DFT results

| Compound | Case | Theory | Remark | Result |
|---|---|---|---|---|
| (CH3)2NNH2* → CH3N(CH2)NH2* + H* step on the (0001) facet of Ru precovered with 2.9 TMM per nm² | 1.02 nm² cell, tmm: trimethylenemethane | RPBE//rev-vdW-DF2 | the barrier may be too high, as the path starts above the reactants' lowest state | energy of the transition state relative to the gas-phase reactant 2.74 eV; energy of the transition state less that on the clean surface, both relative to the gas 2.53 eV |
| HCOOH* → CHOH* + O* on Mo(321) precovered with 7.2 Cl/nm² | slab cell with a surface area of 1.11 nm² | rev-vdW-DF2 | this method missed its lab check on clean surfaces' barriers; the layer rearranges into a higher form than its reference, and a lower one may exist; any barrier to entering the layer is left out | energy of the transition state relative to the gas-phase reactant -0.73 eV |